DFT results

Within the Boltzmann equation for a metal (on r2SCAN's electron-phonon coupling, with PBEsol's spin-orbit correction), Sc<sub>3</sub>TaN<sub>4</sub> (P6<sub>3</sub>/mmc) (spin-orbit: if heavy) is found to have a phonon-limited electrical resistivity at 300 K (r2SCAN, including any spin-orbit correction) of 27.53 micro-ohm cm, a ρ<sub>ph</sub>(300 K) along the best-conducting direction (r2SCAN, SOC-corrected where applicable) of 25.81 micro-ohm cm, a resistivity anisotropy ρ<sub>max</sub>/ρ<sub>min</sub> (r2SCAN, with any spin-orbit correction) of 1.23, an electron mean free path λ at 300 K (r2SCAN, with any SOC correction) of 27.4 nm, an electron transport relaxation time τ<sub>tr</sub> at 300 K (Drude model, r2SCAN, incl. any SOC correction) of 54.4 fs and a ρ(300 K) for 8 nm × 8 nm wire (r2SCAN, SOC-corrected where applicable) of 90.5 micro-ohm cm.